orthorhombic CaCu3Ga2 in Cmmm; r2SCAN; B0: 95 GPa
monoclinic Pt7Ag4 in C2/m; r2SCAN; V/N: 15.9 A^3/atom